Simulation summary

At the PBEsol level, BeCuAs (R-3m, no. 166) shows a compression modulus of 107 GPa.
According to PBEsol, Ca3Mg3In2 (P-62m, no. 189) has a compression modulus of 32 GPa.
According to Stillinger-Weber (force field), Cd2HgZn2S5 (R3m, no. 160) has a compression modulus of 78 GPa.
According to PET-OMAD-S (machine-learned potential), In2AlNSb2 (I-4m2, no. 119) (remark: doubtful: the cell is unstable against strain in DFT) has a compression modulus of 64 GPa.